DFT-r2SCAN run on orthorhombic La₄P₉Rh₈ [Cmcm] finished: ω_p = 1.88 eV, square root of the mean-square Fermi velocity = 2.45 ×10⁵ m/s, λ × ρ_0 = 37.9 ×10⁻¹⁶ Ω m², smallest intraband plasma frequency = 1.24 eV, ω_p,max = 2.32 eV, product of resistivity and electron mean free path along the most favourable axis = 25.8 ×10⁻¹⁶ Ω m²
r²SCAN+U run on pyrolusite (MnO₂) finished: bulk modulus B_0 = 250 GPa [experimental value: bulk modulus 260 GPa (pyrolusite, isothermal)]
DFT-r2SCAN run on rhombohedral Ba₆Ca₇ [R3̄m] (remark: metallic, and in good metals electrons carry most of the heat) finished: Pugh ratio (K/G) = 1.62, longitudinal sound velocity = 3.02 km s⁻¹, transverse wave speed c_T = 1.76 km s⁻¹, average sound speed v_avg = 1.95 km s⁻¹, Debye temperature = 152 K, κ_L,min = 0.25 W/mK
DFT-r2SCAN run on Ca2Ni2Ge2N [C2/m] finished: absolute value of eQV_zz/h at the nickel nucleus = 4.11 MHz, highest pure quadrupole resonance frequency of nickel = 2.36 MHz, germanium electric field gradient (V_zz) = 7.62 ×10²¹ V/m², germanium electric field gradient (EFG) asymmetry parameter = 0.41, absolute value of eQV_zz/h at the germanium nucleus = 36.1 MHz, highest pure quadrupole resonance frequency of germanium = 5.93 MHz
r²SCAN+rVV10 run on FePd2Se6 [C2/m] finished: ρ × λ (worst axis) = 64.9 ×10⁻¹⁶ Ω m²
r²SCAN+U run on triclinic Cl₈CsNpPb₂ [P1̄] finished: formation enthalpy = -1.83 eV/atom
DFT-r2SCAN run on orthorhombic PdPtS₂ [Pmna] finished: electron band mass = 0.86 m_0
r²SCAN+U+rVV10 run on monoclinic Cl₆CoInK [C2] finished: formation enthalpy = -1.48 eV/atom
r²SCAN + SOC run on orthorhombic BaFeN₃ [Cmcm] finished: MAE/V = 0.37 MJ/m³, MAE = 0.17 meV per magnetic atom
r²SCAN+rVV10 run on monoclinic Cs₂NpO₂S₂ [C2/m] finished: mean atomic volume = 26.8 A^3/atom
r²SCAN shifted to the HSE06 gap run on orthorhombic HfN₄Zr₂ [Cmcm] finished: computed offset of the absorption onset above the band gap = 0.80 eV, direct absorption onset at α = 10 μm⁻¹ = 1.84 eV, α_direct at λ = 589 nm = 20 per μm, photovoltaic efficiency limit of a 0.5 μm film from direct optical transitions = 12.7 %
r²SCAN+rVV10 run on tetragonal BrINp₂O₂ [P4mm] finished: nearest-neighbour Np–O distance = 2.34 angstrom, nearest-neighbour Np–Br distance = 3.21 angstrom, nearest-neighbour Np–I distance = 3.38 angstrom
DFT-r2SCAN run on orthorhombic Ta₅V [Cmcm] finished: ω_p = 2.78 eV, square root of the mean-square Fermi velocity = 3.30 ×10⁵ m/s, λ × ρ_0 = 22.9 ×10⁻¹⁶ Ω m², smallest intraband plasma frequency = 1.91 eV, ω_p,max = 3.27 eV, product of resistivity and electron mean free path along the most favourable axis = 17.4 ×10⁻¹⁶ Ω m²
DFT-r2SCAN run on tetragonal Al₃FeMn₂ [P4/mmm] (remark: metallic, and in good metals electrons carry most of the heat) finished: Pugh ratio (K/G) = 1.50, longitudinal sound velocity = 6.62 km s⁻¹, transverse wave speed c_T = 3.93 km s⁻¹, average sound speed v_avg = 4.36 km s⁻¹, Debye temperature = 548 K, κ_L,min = 1.4 W/mK
DFT-r2SCAN run on monoclinic BHO₄Zn₂ [P2₁] finished: absolute value of eQV_zz/h at the boron nucleus = 2.56 MHz, highest pure quadrupole resonance frequency of boron = 1.28 MHz
r²SCAN+rVV10 run on rhombohedral CeLa₃Na₄Se₈ [R3̄m] finished: energy separation to the next valence band of the same spin = 1.47 eV, splitting between the highest spin-up and highest spin-down valence states = 1.46 eV